Computed values

formula & symmetry & system & method & remark & result \\
\hline
tetragonal Rb$_2$NiF$_5$ & No. 123 & spin-paired calculation & OFR2 & - & average DOS within approximately ±0.4 eV of the Fermi level 0.190 states/eV per atom \\
V9S8 & P1 & - & r2SCAN & - & average DOS within approximately ±0.4 eV of the Fermi level 0.580 states/eV per atom \\
hexagonal W$_3$GaC$_2$ & No. 194 & - & r2SCAN & - & average DOS within approximately ±0.4 eV of the Fermi level 0.567 states/eV per atom; G$_H$ 106.9 GPa; E$_{Hill}$ 281.8 GPa; second-order elastic constant C$_{11}$ 394.4 GPa; second-order elastic constant C$_{12}$ 193.3 GPa; second-order elastic constant C$_{13}$ 192.6 GPa \\
orthorhombic MgCo$_2$AsP & No. 42 & I4mm-ordered & r2SCAN & - & average DOS within approximately ±0.4 eV of the Fermi level 0.600 states/eV per atom \\
trigonal Zr$_4$S$_2$Se$_5$Te & No. 156 & -1% (0001) biaxial strain & LDA & - & average DOS within approximately ±0.4 eV of the Fermi level 0.210 states/eV per atom \\
hexagonal NbCo$_2$ & No. 194 & uniaxially strained by -0.5% along [0001] & r2SCAN & - & average DOS within approximately ±0.4 eV of the Fermi level 1.317 states/eV per atom; spin polarization P close to the Fermi level -11.88 %; max. atomic spin moment m$_s$ 1.509 μ_B \\
orthorhombic Cr$_2$B & - & uniaxially strained by +3% along [100] & r2SCAN & doubtful: the average over energy may be far from the value at the Fermi level itself, and can even change the other way & average DOS within approximately ±0.4 eV of the Fermi level 0.763 states/eV per atom \\
triclinic NiAg$_2$Cu$_2$Ir$_2$ & No. 1 & P1 chemical order, 46% hetero-pairs & r2SCAN+rVV10 & - & average DOS within approximately ±0.4 eV of the Fermi level 0.808 states/eV per atom \\
orthorhombic SnIr$_3$O$_8$ & No. 71 & - & TM & - & average DOS within approximately ±0.4 eV of the Fermi level 0.460 states/eV per atom \\
tetragonal Sr$_2$CuNiO$_3$Se & No. 129 & - & PBEsol+SOC & - & average DOS within approximately ±0.4 eV of the Fermi level 0.442 states/eV per atom; max. atomic spin moment m$_s$ 0.805 μ_B; largest magnitude of the atomic orbital moment μ$_L$ 0.052 μ_B \\
Mo4MnGaSe8 & F-43m & -3% biaxial strain in the (111) plane, other dimensions held & BEEF-vdW & - & average DOS within approximately ±0.4 eV of the Fermi level 0.401 states/eV per atom; spin polarization P close to the Fermi level -67.23 %; max. atomic spin moment m$_s$ 2.472 μ_B \\
monoclinic Mg$_3$InHf$_4$Co$_6$ & No. 6 & - & PBEsol & doubtful: the average over energy may be far from the value at the Fermi level itself, and can even change the other way & average DOS within approximately ±0.4 eV of the Fermi level 0.825 states/eV per atom \\